First-principles data

## one monolayer of Si2STe in the SnS structure type, oriented with Si,S above and Si,Te below, coherent polarization switching at fixed lattice, s = path length over all atoms
r2SCAN+rVV10 results
remark: not checked against measurements; the gap closes away from the polar form, so it's sensitive to the k-mesh
E(s = 0.34 Å) − E(s = 0): 274.2 meV per 4-atom cell
E(s = 0.7 Å) − E(s = 0): 334.8 meV per 4-atom cell
E(s = 1.15 Å) − E(s = 0): 360.2 meV per 4-atom cell
E(s = 1.57 Å) − E(s = 0): 122.7 meV per 4-atom cell
E(s = 2.01 Å) − E(s = 0): -265.1 meV per 4-atom cell
E(s = 2.35 Å) − E(s = 0): 17.5 meV per 4-atom cell